PBE0-D3(BJ) gives the gas-phase reaction SeH(iBu) → SeH + iBu a d(Se-C) to the leaving ligand in the reactant of 1.957 angstrom, an overall Wiberg-Mayer bond order between the leaving ligand and the rest of the complex of 1.00, a relaxed bond stiffness (inverse compliance) of the bond being cleaved of 242 N/m, a QTAIM charge of the leaving ligand in the reactant of -0.03 e and a vertical electronic dissociation energy (unrelaxed fragments) of 315 kJ mol⁻¹.